First-principles data

According to HSE, amorphous Al50Si35La15 oxynitride with 35% N (remark: a learned potential made the glass) has a computed gap with tail states of 4.25 eV.
According to r²SCAN+rVV10, amorphous S-Se-Ga-Si (29 at.% Se, 14 at.% Ga and 12 at.% Si, balance S) (remark: a learned potential made the glass) has a mass density (ρ) of 3.054 g/cm³, a modulus of elasticity of 16.5 GPa, a mean coordination of 2.63, an average bond distance of 2.255 angstrom and a ΔE$_{form}$ of -0.386 eV/atom.
At the r²SCAN level, amorphous Se-Sb-Ge (35 at.% Sb and 8 at.% Ge, balance Se) (remark: a learned potential made the glass) shows a low-frequency dielectric constant of 21.1.
According to r²SCAN with HSE06's shift, amorphous Ge17As14Se69 (remark: a learned potential made the glass; this method failed a lab check: Tauc gap, between like materials) has a computed optical band gap E$_{g}$ from the Tauc plot of 1.81 eV.
At the r²SCAN+rVV10 level, amorphous niobium titanium tellurium oxide (Nb$_{0.41}$Ti$_{0.25}$Te$_{0.34}$O$_{2.205}$) (remark: a learned potential made the glass) shows a mass density (ρ) of 4.785 g/cm³, a modulus of elasticity of 67.2 GPa, an average cation coordination number of 5.10, an average bond distance of 1.959 angstrom and a ΔE$_{form}$ of -2.38 eV/atom.
According to r²SCAN+rVV10, amorphous Te-S-Ga-Ge (30 at.% S, 17 at.% Ga and 10 at.% Ge, balance Te) (remark: a learned potential made the glass) has a mass density (ρ) of 4.573 g/cm³, a modulus of elasticity of 23.4 GPa, a mean coordination of 2.78, an average bond distance of 2.501 angstrom and a ΔE$_{form}$ of -0.253 eV/atom.
According to r²SCAN+rVV10, amorphous Si-doped TiO$_{2}$ (10 cation % Si) (remark: a learned potential made the glass) has a mass density (ρ) of 3.742 g/cm³, a modulus of elasticity of 121 GPa, an average cation coordination number of 5.39, an average bond distance of 1.906 angstrom and a ΔE$_{form}$ of -3.24 eV/atom.
At the r²SCAN with HSE06's shift level, amorphous SiAlON (26.9 at.% Si, 9.5 at.% Al, 54.7 at.% O and 8.9 at.% N) (remark: a learned potential made the glass) shows a computed optical band gap E$_{g}$ from the Tauc plot of 6.09 eV and a refractive index n at λ = 633 nm of 1.548.